Calculated properties

ZnMnRbAs2 (space group Cccm) was studied in DFT (r2SCAN), where its theoretical density equals 4.78 g/cm3, its formation energy ΔE_cp relative to the most competing phases equals 17 meV per atom, its E_coh equals 2.77 eV/atom and its DOS at E_F equals 0.17 per eV per atom.
TiMn2Sr6Ge3O18 (space group P3m1) was studied in DFT (r2SCAN), where its theoretical density equals 5.92 g/cm3, its formation energy ΔE_cp relative to the most competing phases equals 46 meV per atom and its E_coh equals 5.49 eV/atom.
Within r2SCAN+rVV10, Ga3Hf6Ge5Si2Te2 (space group I-4m2) is found to have a theoretical density of 9.69 g/cm3, an E_coh of 5.28 eV/atom and a DOS at E_F of 0.285 per eV per atom.
Within r2SCAN+rVV10, InNa5Te3 (space group P2_1/c) is found to have a theoretical density of 3.67 g/cm3, a formation energy ΔE_cp relative to the most competing phases of 80 meV per atom and an E_coh of 2.65 eV/atom.
Within r2SCAN+U, VHgLiO4 (space group Imma) is found to have a theoretical density of 6.24 g/cm3.
CaNaKO2 (space group P-3m1) was studied in r2SCAN+rVV10, where its theoretical density equals 2.49 g/cm3, its formation energy ΔE_cp relative to the most competing phases equals 120 meV per atom and its E_coh equals 3.97 eV/atom.
Ti5ON3 (space group R3m) was studied in DFT (r2SCAN), where its theoretical density equals 5.26 g/cm3, its formation energy ΔE_cp relative to the most competing phases equals 59 meV per atom, its E_coh equals 6.45 eV/atom and its DOS at E_F equals 0.44 per eV per atom.
CaCoSi2 (space group Cmcm) was studied in DFT (r2SCAN), where its theoretical density equals 3.88 g/cm3, its formation energy ΔE_cp relative to the most competing phases equals 68 meV per atom, its E_coh equals 4.51 eV/atom and its DOS at E_F equals 0.53 per eV per atom.
NbMoTe3I (space group C2/m) was studied in r2SCAN+rVV10, where its theoretical density equals 7.06 g/cm3, its formation energy ΔE_cp relative to the most competing phases equals 17 meV per atom, its E_coh equals 4.08 eV/atom and its DOS at E_F equals 0.22 per eV per atom.
Al4PtCo3 (space group R-3m) was studied in DFT (r2SCAN), where its theoretical density equals 8.10 g/cm3, its E_coh equals 4.95 eV/atom and its DOS at E_F equals 0.21 per eV per atom.
Al4BeB2O10 (space group Pc) (non-spin-polarized) was studied in DFT (r2SCAN), where its theoretical density equals 3.72 g/cm3 and its E_coh equals 6.50 eV/atom.
Within r2SCAN+rVV10, CeThO4 (space group P63mc) is found to have a theoretical density of 8.63 g/cm3 and an E_coh of 7.55 eV/atom.